[SevenNet-l3i5+D3(BJ) (machine-learned potential)] H6LuNaRu (F-43m), +6.75% shear, axes [110] and [001]: energy relative to the unstrained cell = 3.450 meV/atom, shear stress = 1.872 GPa